First-principles data

crystal	space group	system	functional	result
GeSi2N4	Pm	-1.5% biaxial strain in the (010) plane	DFT-PBE	longest distance from Ge to its first shell of neighbours 1.846 Å; strain normal to the (010) plane 0.662 %
PtNi3GeSi3	Pm	-3% uniaxial strain along [001]	DFT-PBE	longest distance from Ge to its first shell of neighbours 2.509 Å; mean transverse strain 1.012 %
As2GeS2Te2	Imm2	under 1 GPa	DFT-r2SCAN	longest distance from Ge to its first shell of neighbours 2.227 Å; change in volume -2.488 %
GeSi2Sn	Cm	uniaxially strained by -3.6% along [100]	DFT (LDA)	longest distance from Ge to its first shell of neighbours 2.598 Å; mean transverse strain 0.920 %